Calculated properties

aqueous oxidation of the Si-Si bond of SiH-Si at a corner of a ten-atom cage cut from silicon and capped with H, as on a (111) face (a cluster model of silicon) by H2O2, oxidation in a single elementary step, 1 molar etchant, 3 more waters included explicitly; ωB97M-V/C-PCM//B3LYP-D4 (remark: this method missed its lab check); activation free energy at 25 °C (largest rise from the reactants or any earlier minimum) 130.4 kJ mol⁻¹; log₁₀(k_TST/s⁻¹) per bond (25 °C, [etchant] = 1 M) -10.1
Si-Si bond cleavage in SiH2(SiH3)-SiH3 (a cluster model of silicon) by H3PO4 in aqueous solution, direct mechanism with no adduct intermediate, 3 additional explicit waters, etchant concentration 1 mol/L; ωB97M-V/SMD//B3LYP-D4 (remark: this method missed its lab check); activation free energy at 25 °C (largest rise from the reactants or any earlier minimum) 133.5 kJ mol⁻¹; log₁₀(k_TST/s⁻¹) per bond (25 °C, [etchant] = 1 M) -10.6; common logarithm of the per-bond second-order rate constant k2 in L mol⁻¹ s⁻¹ (Eyring theory, 25 °C, infinite dilution) -10.6
Ge-H bond cleavage in GeH(SiH3)F-H (SiGe cluster model) by aqueous HF, associative pathway, 3 additional explicit waters, etchant concentration 1 mol/L; LC-ωPBE-D3(BJ)/SMD//B3LYP-D4 (remark: this method missed its lab check; ωB97M-V's barriers for Ge and SiGe are far above those from measured etch rates); activation free energy at 25 °C (largest rise from the reactants or any earlier minimum) 128.7 kJ mol⁻¹; log₁₀(k_TST/s⁻¹) per bond (25 °C, [etchant] = 1 M) -9.8
attack of H3PO4(aq) that breaks the Si–N bond of Si(NH2)3-NH2 (a cluster representing silicon nitride), associative pathway, 3 additional explicit waters, etchant concentration 1 mol/L; ωB97M-V/SMD//B3LYP-D4 (remark: this method missed its lab check; ωB97M-V's Si-N barriers are far below those from measured etch rates); activation free energy at 25 °C (largest rise from the reactants or any earlier minimum) 41.2 kJ mol⁻¹; log₁₀(k_TST/s⁻¹) per bond (25 °C, [etchant] = 1 M) 5.6
the aqueous cleavage of the Si-N bond of Si(NH2)2F-NHSiH3 (a cluster model of silicon nitride) by water (helped by F⁻), 3 further explicit waters, etchant at 1 mol/L, a second alternative to the lowest path found, associative path; r2SCAN-D4/SMD//B3LYP-D4 (remark: this method missed its lab check; ωB97M-V's Si-N barriers are far below those from measured etch rates); activation free energy at 25 °C (largest rise from the reactants or any earlier minimum) 63.6 kJ mol⁻¹
the aqueous oxidation of the Si-C bond of Si(OH)3-CH2SiH3 (a cluster model of SiC or SiCO) by H2SO5, 3 further explicit waters, etchant at 1 mol/L, its parts already together, multistep oxidation; r2SCAN-D4/SMD//B3LYP-D4 (remark: this method missed its lab check); activation free energy at 25 °C (largest rise from the reactants or any earlier minimum) 90.1 kJ mol⁻¹; common logarithm of the transition-state theory (TST) rate per bond per second with 1 molar pre-associated etchant at 25 °C -3.0
aqueous cleavage of the Si-C bond of Si(OH)3-CH2SiH3 (a cluster model of SiC or SiCO) by two HF, 3 further explicit waters, etchant at 1 mol/L, its parts already together, an alternative to the lowest path found, dissociative path; ωB97M-V/SMD//B3LYP-D4 (remark: this method missed its lab check; rough, as a constrained structure stands in for a saddle); activation free energy at 25 °C (largest rise from the reactants or any earlier minimum) 168.9 kJ mol⁻¹
aqueous H2O2 oxidation of the Ge–H bond in the SiGe model cluster GeH(SiH3)F–H, 3 further explicit waters, etchant at 1 mol/L, a second alternative to the lowest path found, multistep oxidation; DLPNO-CCSD(T)/CBS//B3LYP-D4 plus ωB97M-V/SMD solvation (remark: this method missed its lab check; rough, as a constrained structure stands in for a saddle; a closed shell was kept, though an open one is lower; ωB97M-V's barriers for Ge and SiGe are far above those from measured etch rates); activation free energy at 25 °C (largest rise from the reactants or any earlier minimum) 141.3 kJ mol⁻¹